Computed values

Si [Fd-3m], Ni on Si's site at the Lomer edge dislocation, Burgers vector 1/2⟨110⟩, line along ⟨110⟩, glide plane (001), core structure: 5/7 ring, one defect per 15.4 Å of line by HSE06 on r2SCAN geometries (remark: the same calculation in r2SCAN missed its lab check; the crystal between the cell's cores is strongly sheared) -> binding energy to the dislocation (positive if they attract, Fermi level 0.23 eV above the valence band) 1.17 eV, binding energy to the dislocation (positive if they attract, Fermi level 0.93 eV above the valence band) 1.15 eV
SiC [P63mc], S on C's site at the C core of the basal 90° Shockley partial, 4H polytype, Burgers vector 1/3⟨1-100⟩, line along ⟨11-20⟩, glide plane (0001), core structure: glide set, with the double-period reconstruction, one defect per 12.3 Å of line by DFT (r2SCAN) (remark: this method missed its lab check in Si; the clean core has a lower form, which was corrected for) -> binding energy to the dislocation (positive if they attract, Fermi level 0.48 eV above the valence band) 0.95 eV, binding energy to the dislocation (positive if they attract, Fermi level 2.4 eV above the valence band) 3.27 eV
W [Im-3m, cubic], interstitial boron atom at the 71° 1/2⟨111⟩ dislocation (mixed character), Burgers vector 1/2⟨111⟩, line along ⟨111⟩, glide plane (110), one defect per 8.2 Å of line by r2SCAN on PBEsol geometries (remark: this method missed its lab check) -> binding energy to the dislocation (positive if they attract) 2.89 eV
GaAs [F-43m, cubic], As vacancy at the As-core 30° Shockley partial, Burgers vector 1/6⟨112⟩, line along ⟨110⟩, glide plane (111), core structure: glide set, with its core atoms paired along the line, one defect per 16.0 Å of line by DFT (r2SCAN) (remark: this method missed its lab check in Si; includes the potential of a charged line, which depends on the cell) -> binding energy to the dislocation (positive if they attract, Fermi level 0.1 eV above the valence band) 1.15 eV, binding energy to the dislocation (positive if they attract, Fermi level 0.65 eV above the valence band) 2.01 eV
Mo [Im-3m], Mg on Mo's site at the 1/2⟨111⟩ edge dislocation, Burgers vector 1/2⟨111⟩, line along ⟨112⟩, glide plane (110), one defect per 7.7 Å of line by r2SCAN on PBEsol geometries (remark: this method missed its lab check in other metals) -> binding energy to the dislocation (positive if they attract) 0.70 eV
GaN [P63mc, hexagonal], silicon on the gallium sublattice at a threading edge dislocation with b = 1/3⟨11-20⟩, Burgers vector 1/3⟨11-20⟩, line along [0001], glide plane (1-100), core structure: 8 ring, one defect per 10.4 Å of line by dielectric-dependent r2SCAN hybrid on r2SCAN geometries (remark: the same calculation in r2SCAN missed its lab check in Si; the clean core has a lower form, which was corrected for) -> binding energy to the dislocation (positive if they attract, charge +1) 1.11 eV